When half-Heusler ScNiSb (space group No. 216) is calculated with r2SCAN meta-GGA, the energy needed to release solid antimony is 2.03 eV per Sb atom and the first-step mass loss due to Sb release is 54.0 %.